First-principles data

C4N4Te in P212121
functional: r2SCAN meta-GGA
magnetic moment: 0.0 μ_B/atom

BiWSbO6 in C2
functional: r2SCAN meta-GGA
magnetic moment: 0.0 μ_B/atom